When Ta6CrMo5 [#71] is calculated with r2SCAN+rVV10, the average DOS within approximately ±0.4 eV of the Fermi level is 0.795 states/eV per atom.
We ran GGA-PBEsol on TaRh [#51] and found that its average DOS within approximately ±0.4 eV of the Fermi level is 0.807 states/eV per atom, its arithmetic mean of the Voigt and Reuss shear moduli is 84.11 GPa, its E_Hill is 227.8 GPa, its highest phonon frequency at q = 0 for the cell used in the calculation is 211.7 1/cm, its νH is 0.354 and its polycrystalline longitudinal sound velocity is 4.932 km/s.